Simulation summary

We ran r2SCAN on Sc3Cu4Ge2 [P-62m] and found that its magnitude of e²qQ/h at the Ge site is 37.8 MHz and its highest zero-field quadrupole resonance frequency of the Ge nuclei is 6.31 MHz.